Within GGA-PBEsol, a neutral Ta vacancy in TaNbRu4Co2 [P4/mmm] (32-atom cell, from the pure elements) is found to have a formation enthalpy of 4.8 eV.
Neutral antisite vanadium on the nickel sublattice (site 5 of 5) in Ni$_{14}$MnV [P4/mmm] (relative to the pure elements, supercell of 32 atoms) was studied in SevenNet-l3i5 (machine-learned potential), where its formation enthalpy equals -0.7 eV.
Neutral antisite tin on the antimony sublattice (SnSb) in Sn$_{2}$Au$_{5}$Sb$_{2}$ [C2/m] (relative to the pure elements, supercell of 27 atoms) was studied in GGA-PBEsol, where its formation enthalpy equals -0.4 eV.
A neutral tungsten vacancy (Vac$_{\mathrm{W}}$) in W$_{2}$V$_{11}$ [R$\bar{3}$m] (W-rich limit, 52-atom supercell) was studied in PET-OMAD-S (machine-learned potential), where its formation enthalpy equals 4.6 eV.
Within r²SCAN, a neutral O vacancy (next to 2 Ti and 1 V) in TiVO4 [Pmc21] (24-atom cell, from the pure elements) is found to have a formation enthalpy of 5.0 eV.
Within SevenNet-l3i5+D3(BJ) (machine-learned potential), a neutral O interstitial in CaH2O2 [P-3m1] (45-atom cell, from the pure elements) is found to have a formation enthalpy of 1.0 eV.
A neutral strontium vacancy (VSr) in MgCaSrPSb [Cmc2$_{1}$] (relative to the pure elements, supercell of 30 atoms) was studied in LAK (remark: doubtful: it includes the strain energy of another functional's geometry), where its formation enthalpy equals 4.4 eV.
Neutral antisite gallium on the hafnium sublattice (GaHf) (next to 10 Cu, 2 Ga and 2 Hf) in GaCu$_{3}$Hf$_{2}$ [Fmmm] (relative to the pure elements, supercell of 36 atoms) was studied in r²SCAN, where its formation enthalpy equals 1.0 eV.
Within r²SCAN+rVV10, a neutral lead vacancy (VPb) (site 2 of 4) in Pb$_{6}$SeTe$_{5}$ [Pmmm] (relative to the pure elements, supercell of 24 atoms) (remark: doubtful: it includes the strain energy of another functional's geometry) is found to have a formation enthalpy of 2.5 eV.
A neutral gallium vacancy (VGa) (4-fold site) in Ga$_{3}$CuIr$_{4}$La$_{2}$ [P$\bar{4}$m2] (relative to the pure elements, supercell of 30 atoms) was studied in SG4 (remark: doubtful: it includes the strain energy of another functional's geometry), where its formation enthalpy equals 3.1 eV.
Neutral antisite tellurium on the palladium sublattice (TePd) (6-fold site) in Pd$_{7}$MgAs$_{2}$Te$_{2}$ [I4/mmm] (relative to the pure elements, supercell of 24 atoms) was studied in HSE (remark: doubtful: it includes the strain energy of another functional's geometry), where its formation enthalpy equals 2.1 eV.
Within WC, a neutral aluminum interstitial (Al$_{\mathrm{i}}$) in AlGa$_{2}$InO$_{6}$ [R$\bar{3}$] (relative to the pure elements, supercell of 40 atoms) (remark: doubtful: it includes the strain energy of another functional's geometry) is found to have a formation enthalpy of 0.8 eV.
Within r²SCAN+SOC, a neutral carbon vacancy (VC) (next to 3 Nb and 3 Ta) in TiNb$_{2}$Ta$_{3}$C$_{6}$ [P$\bar{1}$] (relative to the pure elements, supercell of 24 atoms) (remark: doubtful: it includes the strain energy of another functional's geometry) is found to have a formation enthalpy of 0.6 eV.
A neutral cesium vacancy (VCs) in InCsBr$_{3}$ [R$\bar{3}$] (relative to the pure elements, supercell of 30 atoms) was studied in r²SCAN+D4+SOC (remark: doubtful: it includes the strain energy of another functional's geometry), where its formation enthalpy equals 4.0 eV.
Within PET-OMat-S (machine-learned potential), a neutral Au-on-Ge antisite in La2AuGe [P21/m] (32-atom cell, from the pure elements) is found to have a formation enthalpy of 0.1 eV.
Within PET-OMAD-S (machine-learned potential), a neutral Ti vacancy (site 2 of 4) in Ti8ZnSb2 [P-1] (33-atom cell, from the pure elements) is found to have a formation enthalpy of 1.8 eV.